Task: estimate the PBEsol result for ZrTiMn2Co2 (space group C222_1).
Answer: density 7.866 g/cm^3, average nearest-neighbor distance 2.492 angstrom, lattice parameter along the a axis 6.781 angstrom, lattice parameter b 6.786 angstrom and unit-cell parameter c 6.732 angstrom

Task: estimate the optB86b-vdW result for Sc2PdSi2 (space group C2/m) (remark: doubtful: the average over energy may be far from the value at the Fermi level itself, and can even change the other way).
Answer: near-Fermi-level density of states (DOS, window half-width ≈ 0.2 eV) 0.725 states/eV per atom

Task: estimate the optB88-vdW result for Ge3Si2C (space group Cm) (remark: doubtful: it includes the strain energy of another functional's geometry).
Answer: E_form 0.3 eV/atom

Q: What does EAM (force field) give for Pt3Al5 (space group Cmmm) (remark: doubtful: it relaxed to a cell whose proportions differ from the given one's by over 8%)?
A: The mean atomic volume is 15 Å^3/atom.

Task: estimate the AM05 result for Zr2PtNiSi4 (space group Pm).
Answer: near-Fermi-level density of states (DOS, window half-width ≈ 0.2 eV) 0.550 states/eV per atom

Q: What does r²SCAN give for FeNiMn2O6 (space group R3) (remark: not the ground state)?
A: The spectral reflectance at 589 nm is 32.58 %, the n(589 nm) is 3.376, the k (589 nm) is 0.939, the n(193 nm) is 1.789 and the k (193 nm) is 1.499.

Task: estimate the PBEsol result for Sc3Zr2Co2 (space group C2/m) (at 8 GPa).
Answer: mean atomic volume 17 Å^3/atom

Q: What does r²SCAN give for bilayer strontium ruthenate (space group I4/mmm) (-2% biaxial strain in the (110) plane)?
A: The relative change in the (110) interplanar spacing is 1.664 %.

Task: estimate the SOGGA result for Mn2CoIn (space group F-43m) (+2.4% biaxial strain in the (001) plane, other dimensions held) (remark: doubtful).
Answer: near-Fermi-level density of states (DOS, window half-width ≈ 0.2 eV) 0.723 states/eV per atom, mean magnitude of the group velocity on the Fermi surface 1.867 10⁵ m/s, spin polarization near EF -5.40 % and largest atomic spin magnetic moment 3.254 μ_B

Task: estimate the r²SCAN result for MnZn (space group P4/mmm) (spins parallel).
Answer: near-Fermi-level density of states (DOS, window half-width ≈ 0.4 eV) 0.485 states/eV per atom, spin polarization near EF -33.68 % and largest atomic spin magnetic moment 3.712 μ_B
Experimentally, Mn0.50Zn0.50 (alloy, β1, CsCl type, Pm-3m) has an ordered moment of 3.4 μB (for Mn, canted, total Mn moment, neutron diffraction).

Task: estimate the r2SCAN+rVV10 result for PbSnS2 (space group Amm2) (-1% biaxial strain in the (001) plane).
Answer: lattice parameter along the a axis 4.104 angstrom, lattice parameter b 4.060 angstrom, unit-cell parameter c 11.70 angstrom, density 6.645 g/cm^3, average nearest-neighbor distance 2.645 angstrom and shortest Sn–neighbor distance in the first coordination shell 2.526 angstrom
As measured, unstrained PbSnS2 (teallite, Pnma) has a density of 6.501 g/cm³.

Task: estimate the vdW-DF3-opt1 result for C20H16Br2 (space group P-1) (at 4.5 GPa).
Answer: CBM effective mass 1.23 m_e

Task: estimate the HSE06 result for CaLaIr4As4 (space group P4/mmm) (+1.5% biaxial strain in the (001) plane).
Answer: calculated band gap 0.0 eV

Q: What does HSE06+D3(BJ) give for C4H5BrN2O (space group P-1)?
A: The calculated direct gap Eg,dir is 5.126 eV.

Q: What does mBJ give for SrCaLa2Ag2S6 (space group Pm)?
A: The calculated band gap is 2.1 eV.

Task: estimate the MACE-MPA-0 (machine-learned potential) result for Zr2InSe4 (space group P2/m).
Answer: Hill-averaged shear modulus GH 18.46 GPa, isotropic Young's modulus in the Voigt–Reuss–Hill (VRH) scheme 45.29 GPa, Poisson's ratio (Voigt–Reuss–Hill average) 0.227, isotropic aggregate VP 3.208 km/s, transverse elastic wave velocity in the polycrystal 1.906 km/s and ΘD (elastic) 205.4 K

Q: What does PBEsol give for Co5Ir2 (space group C2/m)?
A: The density is 14.22 g/cm^3, the average nearest-neighbor distance is 2.499 angstrom, the lattice parameter along the a axis is 7.962 angstrom, the lattice parameter b is 3.546 angstrom, the unit-cell parameter c is 5.673 angstrom and the conventional unit-cell parameter β is 97.86 degrees.

Q: What does HSE06+D3(BJ) give for C8H6F4 (space group P-1) (remark: doubtful)?
A: The reciprocal of the direction-averaged inverse hole effective mass is 5.080 m_e.

Q: What does r²SCAN give for zinc-blende MgSe (space group F-43m) (+1.5% biaxial strain in the (001) plane)?
A: The median optical transition energy is 6.814 eV, the strain energy Es is 1.654 meV/atom and the average in-plane stress (tensile positive) is 0.672 GPa.

Q: What does PBEsol give for Nb3SbC (space group Cmcm)?
A: The mean atomic volume is 16 Å^3/atom.

Task: estimate the r2SCAN+rVV10 result for GaInB6N8 (space group Pmm2) (at 1 GPa).
Answer: lattice parameter along the a axis 2.671 angstrom, lattice parameter b 12.33 angstrom, unit-cell parameter c 4.916 angstrom, density 3.709 g/cm^3, average nearest-neighbor distance 1.517 angstrom and average distance from the In site to its 3 nearest neighbors 1.834 angstrom

Task: estimate the r2SCAN+D3(BJ) result for TiSHCl (space group R3m).
Answer: reciprocal of the direction-averaged inverse hole effective mass 1.105 m_e and median optical transition energy 4.423 eV

Task: estimate the PET-MAD-S 1.6 (machine-learned potential) result for NaBrF2 (space group R-3m) (at 10 GPa).
Answer: mean atomic volume 15 Å^3/atom

Task: estimate the SevenNet-l3i5 (machine-learned potential) result for Fe8Co4PbGe3 (space group P-43m).
Answer: E_form 0.0 eV/atom